DFT results

Q: What does r2SCAN give for tetragonal Al₃Sc₂In₂N₇ in I4/mmm (-0.75% biaxial strain in the (001) plane)?
A: The mean atomic volume is 11 Å^3/atom.

Task: estimate the r2SCAN result for monoclinic CdGa₄Se₇ in C2/c.
Answer: ρ 4.908 g/cm3, nearest-neighbor distance averaged over all atoms 2.420 Å, unit cell dimension a 16.59 Å, unit-cell edge length b 11.27 Å, lattice parameter c 6.980 Å and interaxial angle β in the conventional cell 101.7 °

Q: What does AM05 give for cubic YZnAl₄ in F-43m?
A: The mean atomic volume is 19 Å^3/atom.

Q: What does CHGNet 0.3.0 (machine-learned potential) give for FeCoF6 in R-3 (remark: without LO-TO splitting)?
A: The ω_max(Γ) is 428 cm⁻¹.

Q: What does vdW-DF-cx give for tetragonal ZrNbSi₂Bi₂ in P4mm (remark: doubtful)?
A: The density of states within about 0.2 eV of the Fermi energy is 0.308 states/eV per atom.

Task: estimate the PBEsol result for tetragonal InSn₃ in I-42d.
Answer: mean atomic volume 27 Å^3/atom

Task: estimate the HSE06+BSE result for orthorhombic SnZrO₃ in Amm2.
Answer: median optical transition energy 5.860 eV

Q: What does r2SCAN give for orthorhombic Sc₆Ru₃Pd₂ in Immm?
A: The θ_D from the mean sound velocity is 327.7 K.

Task: estimate the HSE06 result for rhombohedral BaNiS₂O₈ in R-3 (on the lattice of BaNiSe2O8).
Answer: theoretical energy band gap 5.7 eV

Q: What does r2SCAN give for tetragonal Ti₅Ru₃ in P4/mmm (+2.4% biaxial strain in the (100) plane)?
A: The density of states within about 0.2 eV of the Fermi energy is 0.726 states/eV per atom, the strain energy per atom is 20.98 meV per atom and the average in-plane normal stress (+ tensile, − compressive) is 8.892 GPa.

In the lab, SiC (3C, F-43m) shows a smallest direct gap of 6.0 eV (298 K).
Q: What does CAM-B3LYP give for 8H-carborundum?
A: The theoretical E_g (direct) is 7.170 eV and the median optical transition energy is 12.07 eV.

Q: What does PBEsol give for rhombohedral ordered Cd₀.₂₅Hg₀.₇₅S₀.₅Te₀.₅ in R3m (-2% uniaxial strain along [1-100])?
A: The strain energy per atom is 1.300 meV per atom and the applied uniaxial stress (σ > 0 for tension) is -0.749 GPa.

Task: estimate the LAK result for monoclinic HgMnF₆ in C2/m.
Answer: total magnetic moment per atom 0.4 μB per atom

Q: What does HSE06 give for orthorhombic Hf₂ZnAl in Pmmm?
A: The lowest zone-centre optic mode frequency (negative when imaginary) is 87.29 cm⁻¹.

Q: What does HISS give for orthorhombic CuAg in Pmma?
A: The density of states within about 0.2 eV of the Fermi energy is 0.249 states/eV per atom.

Task: estimate the HSEsol result for orthorhombic Y₂AuCu in Pmc2₁.
Answer: density of states within about 0.2 eV of the Fermi energy 0.503 states/eV per atom

Task: estimate the r²SCAN+rVV10 result for Bi2SSe2 in R3m.
Answer: mean atomic volume 28 Å^3/atom

Task: estimate the revTPSS result for orthorhombic ZrRu₃N₄ in Cmmm.
Answer: theoretical energy band gap 0.0 eV

Task: estimate the r2SCAN result for NbPt3 in Pmmn (-1% biaxial strain in the (001) plane).
Answer: density of states within about 0.2 eV of the Fermi energy 0.562 states/eV per atom, strain energy per atom 4.661 meV per atom and average in-plane normal stress (+ tensile, − compressive) -4.695 GPa

Q: What does GFN1-xTB (tight binding) give for Ga4AlP5 in I-4m2?
A: The C44 is 49.83 GPa, the Poisson's ratio from the Hill-averaged bulk and shear moduli is 0.263, the empirical Vickers hardness estimate is 5.849 GPa, the polycrystalline longitudinal sound velocity is 5.919 km s⁻¹, the polycrystalline transverse sound velocity is 3.357 km s⁻¹ and the θ_D from the mean sound velocity is 395.1 K.

Task: estimate the TM result for weberite-type Gd₃NbO₇ in C222₁.
Answer: maximum local spin moment 6.749 μB

Task: estimate the PBEsol result for tetragonal BeZnGe₂N₄ in I-42m (remark: doubtful: it relaxed to a cell whose proportions differ from the given one's by over 8%).
Answer: theoretical energy band gap 2.2 eV

Q: What does PBEsol give for Si4CSn3 in Cm (at 1 GPa)?
A: The theoretical energy band gap is 0.0 eV.

Task: estimate the PBEsol result for Ba6NiAu in P-31c (remark: without LO-TO splitting).
Answer: ω_max(Γ) 105 cm⁻¹

Task: estimate the rVV10 result for tetragonal Ru₂Co₂Cu in I4mm.
Answer: density of states within about 0.2 eV of the Fermi energy 1.281 states/eV per atom, spin polarization near the Fermi level 7.06 % and maximum local spin moment 0.502 μB

Task: estimate the r2SCAN result for trigonal B₂PSb in P3m1.
Answer: θ_D from the mean sound velocity 652.1 K

Q: What does r²SCAN+rVV10 give for tetragonal IrPtNi₃Al₅ in P4mm?
A: The density of states within about 0.2 eV of the Fermi energy is 0.327 states/eV per atom.

Q: What does AM05 give for rhombohedral Mg₂Ni₃As in R-3m?
A: The density of states within about 0.2 eV of the Fermi energy is 0.531 states/eV per atom.

Q: What does PBEsol give for tetragonal ScMnRuGe₂ in I-4m2 (on the lattice of YMnRuGe2)?
A: The theoretical energy band gap is 0.0 eV.

Task: estimate the PBEsol result for orthorhombic Pb₃SiSe in Imma.
Answer: density of states within about 0.2 eV of the Fermi energy 0.366 states/eV per atom

Task: estimate the CHGNet 0.3.0 (machine-learned potential) result for ScIn2SiTe2 in C2/c (at 1 GPa).
Answer: mean atomic volume 26 Å^3/atom

Q: What does HSE06 give for Hf4Ti2SiGe3 in Amm2 (-1.2% uniaxial strain along [100])?
A: The mean atomic volume is 18 Å^3/atom.